Computed values

HSE06 run on LaCO (C2/m) finished: theoretical VBM–CBM gap = 4.44 eV
PET-OMAD-S (machine-learned potential) run on hexagonal NbRu5 (P-62m) (remark: without LO-TO splitting) finished: maximum zone-center phonon frequency (no LO-TO splitting) = 228 1/cm
vdW-DF3-opt2 run on wurtzite boron phosphide (P6_3mc), +1.6% uniaxial deformation along [11-20] finished: energy relative to the unstrained structure = 3.554 meV/atom, uniaxial stress σ (positive in tension) = 6.053 GPa
HSE06 run on monoclinic Sc6Bi3TeSe2 (C2/m) (remark: without LO-TO splitting) finished: maximum zone-center phonon frequency (no LO-TO splitting) = 228 1/cm
HSE06 run on monoclinic In2C3 (C2/m) (remark: without LO-TO splitting) finished: maximum zone-center phonon frequency (no LO-TO splitting) = 1751 1/cm
SevenNet-l3i5 (machine-learned potential) run on hexagonal Ti3Ir2PdAl3 (P-62m) finished: enthalpy of formation = -0.85 eV per atom
LDA run on rhombohedral Cu2ZrCl6 (R-3) finished: second-order elastic constant C33 = 43.84 GPa, second-order elastic constant C44 = 9.11 GPa, Poisson's ratio (Hill) = 0.346
SevenNet-l3i5 (machine-learned potential) run on tetragonal Ti2CuIn (P4/mmm) finished: enthalpy of formation = -0.08 eV per atom